Calculated properties

r2SCAN predicts that Gd3BiO7 (P-1) has a ΔE_f of -2.91 eV atom⁻¹.
r²SCAN with HSE06 band edges predicts that O vacancy in BaCaGa4O8 (Imm2) (site 4d at 0 0.33 0.08) (remark: further charges may be stable) has an emission bandwidth at 300 K for electron capture by a center of charge +1 of 0.71 eV.